Simulation summary

* orthorhombic Cd1 Sb2 Sr2 (110) surface in Cmc2_1, 9.1 Å thin film: HSE12 E_vac − E_CBM 2.08 eV
* orthorhombic Ca2 Cl5 Rb1 (100) surface in Immm, 6.3 Å thin film: hybrid DFT (HSE06) E_vac − E_CBM 1.98 eV
* rhombohedral As1 Cl1 Sr2 (11-20) surface in R-3m, 8.9 Å thin film: DFT (PBEsol) E_vac − E_CBM 2.58 eV
* monoclinic Pt3 S1 Se2 Te3 in Cm, nanosheet, 1 layer thick: r²SCAN+rVV10 (remark: doubtful) E_vac − E_CBM 4.98 eV
* trigonal Cd1 Mg1 Te4 Zn2 (11-20) surface in P3m1, 4.4 Å thin film: DFT (r2SCAN) E_vac − E_CBM 2.91 eV
* scheelite CaWO4 (101) surface, 9.5 Å thin film: hybrid DFT (HSE06) E_vac − E_CBM 1.18 eV
* monoclinic Ca1 Cl1 Fe1 O2 (100) surface in C2/m, 9.4 Å thin film: hybrid DFT (HSE06) (remark: not the ground state) E_vac − E_CBM 4.70 eV
* orthorhombic Au1 In1 La1 (010) surface in Pnma, 9.6 Å thin film: hybrid DFT (HSE06) E_vac − E_CBM 3.51 eV